{"compound": "amorphous Al₂O₃ surface bearing 7.2 OH groups per nm²", "system": "Mo(CO)6 adsorbed on a full inhibitor layer of hexafluoroacetylacetone (enol) (bound by Hhfac + OH* → C5HO2F6* + H2O; 2.7 per nm²), simulation cell cross-section 1.11 nm²", "method": "r²SCAN+rVV10", "remark": "not checked against measurements; one patch of a glass that a learned potential made; the slab has a lower form", "molecular adsorption energy (negative if bound) [eV]": -0.55}
{"compound": "clean tungsten (110) surface", "system": "tetrakis(dimethylamido)hafnium adsorbed on a full inhibitor layer of trichloro(propyl)silane (bound by Si(nPr)Cl3 → SiC3H7* + 3 Cl*; 1.3 per nm²), less one molecule per cell,, simulation cell cross-section 1.48 nm²", "method": "r²SCAN+rVV10", "remark": "not checked against measurements; the inhibitors move aside, over an unknown barrier", "molecular adsorption energy (negative if bound) [eV]": -3.85}
{"compound": "amorphous SiO₂ surface bearing 4.1 OH groups per nm²", "system": "MoCl5 adsorbed on a full inhibitor layer of 1,3-diisopropylimidazol-2-ylidene (bound by IiPr + H* → C9H17N2*; 0.7 per nm²), simulation cell cross-section 1.45 nm²", "method": "optB88-vdW//r²SCAN+rVV10", "remark": "not checked against measurements; includes a rearrangement of the surface; one patch of a glass that a learned potential made; the slab has a lower form", "molecular adsorption energy (negative if bound) [eV]": -2.21}
{"compound": "clean ruthenium (0001) surface", "system": "tetrakis(ethylmethylamido)hafnium adsorbed on a full inhibitor layer of trimethoxy(propyl)silane (bound by Si(nPr)(OMe)3 → SiC6H15O3* + ½ H2; 1.9 per nm²), simulation cell cross-section 1.57 nm²", "method": "rev-vdW-DF2//r²SCAN+rVV10", "remark": "not checked against measurements", "molecular adsorption energy (negative if bound) [eV]": -0.76}
{"compound": "amorphous Si₃N₄ with 4.3×10¹⁴ cm⁻² NH₂ and 4.3×10¹⁴ cm⁻² NH", "system": "HfCl4 adsorbed on a full inhibitor layer of pivalic acid (bound by tBuCOOH + NH2* → C5H9O2* + NH3; 3.4 per nm²), simulation cell cross-section 1.16 nm²", "method": "optB88-vdW//r²SCAN+rVV10", "remark": "not checked against measurements; one patch of a glass that a learned potential made; the slab has a lower form", "molecular adsorption energy (negative if bound) [eV]": -0.51}
{"compound": "pristine TiN(100)", "system": "MoCl5 adsorbed on a full inhibitor layer of butyltrihydroxysilane (bound by Si(nBu)(OH)3 → SiC4H11O3* + ½ H2; 5.6 per nm²), simulation cell cross-section 1.78 nm²", "method": "optB88-vdW//r²SCAN+rVV10", "remark": "not checked against measurements; its electronic state is in doubt; the adsorbed precursor is ionized, so this holds only at about one per cell", "molecular adsorption energy (negative if bound) [eV]": -0.95}
{"compound": "bare Cu(111)", "system": "HfCl4 adsorbed on a full inhibitor layer of 1-hexyne (bound by BuCCH → C6H9* + ½ H2; 6.1 per nm²), less one molecule per cell,, 1.48 nm² cell", "method": "r²SCAN+rVV10", "remark": "not checked against measurements; the adsorbed precursor has a lower state, perhaps behind a barrier", "molecular adsorption energy (negative if bound) [eV]": -0.55}